DFT results

According to LAK with a full core hole on r2SCAN geometries, an O atom (neighbours Ga at 1.84 Å (which has 4 O), Ga at 1.92 Å (4 O), In at 2.24 Å (5 O), In at 2.46 Å (6 O); 3.13 Å from the defect) at an O vacancy (charge +2; the missing O was bonded to 1 In, 1 Ga and 1 Zn; nearest metals Zn at 1.7 Å, In at 2.1 Å, Ga at 2.9 Å, Zn at 3.2 Å and Zn at 3.5 Å) in a-InGaZnO₄ (cooling rate 270 K/ps) (1 eV broadening, energy scale calibrated to ZnO's measured peak) (remark: such values missed their lab check; a learned potential made the glass; includes a lasting rearrangement of the glass) has an onset of the O K-edge absorption (where the cross-section reaches 0.25 Mb) of 532.29 eV, a centroid of the O K-edge absorption (over 528 to 548 eV) of 538.64 eV, a peak energy of the O K-edge absorption (1st of 4 peaks) of 534.5 eV, a peak energy of the O K-edge absorption (2nd of 4 peaks) of 537.1 eV, a peak energy of the O K-edge absorption (3rd of 4 peaks) of 540.6 eV and a peak energy of the O K-edge absorption (4th of 4 peaks) of 545.2 eV.